PBEsol gives the (110) face of Ga2SiS (I-42d) (slab thickness = 5.9 Å) a surface energy of 0.78 J/m2.

MACE-MPA-0 (machine-learned potential) predicts that the (110) face of La2AuGe (P4/mmm) (slab thickness = 5.1 Å) has a surface energy of 0.63 J/m2.

PBEsol gives the (010) face of ordered CdSe0.5Te0.5 (Cm) (slab thickness = 6.7 Å) a surface energy of 0.27 J/m2.

PBEsol gives the (100) face of ScAsTe (P4/nmm) (slab thickness = 7.8 Å) a surface energy of 0.95 J/m2.

vdW-DF3-opt2 gives the (100) face of Zr2Ta2WC5 (C2/m) (slab thickness = 18.4 Å) (remark: doubtful: it includes the strain energy of another functional's geometry) a surface energy of 3.52 J/m2.

optPBE-vdW predicts that the (100) face of ordered Cd0.2Zn0.8O (I-4) (slab thickness = 11.0 Å) (remark: doubtful: it includes the strain energy of another functional's geometry) has a surface energy of 1.45 J/m2.

r2SCAN gives the (100) face of SrZn2GeSi (I4mm) (slab thickness = 4.3 Å) a surface energy of 0.91 J/m2.

MS-B86bl predicts that the (010) face of MgOsO4 (Cmmm) (slab thickness = 6.5 Å) has a surface energy of 0.52 J/m2.

r2SCAN gives the (11-20) surface of Mg4Au3Cu (R-3m) (11.4 Å film) a surface energy of 0.95 J/m2.

CHGNet 0.3.0 (machine-learned potential) predicts that the (10-11) face of 4H-elemental silver (P6_3/mmc) (slab thickness = 4.2 Å) has a surface energy of 0.57 J/m2. Experiment gives Ag (Fm-3m) a mean surface energy of 1.14 J/m² (crystal-vapor).

SevenNet-0 (machine-learned potential) gives the (11-20) face of potassium hexafluoroiridate(V) (KIrF6) (R-3m) (slab thickness = 7.6 Å) a surface energy of 0.05 J/m2.

r2SCAN predicts that the (001) surface of Nb2Al3 (C2/m) (14.3 Å film) has a surface energy of 2.84 J/m2.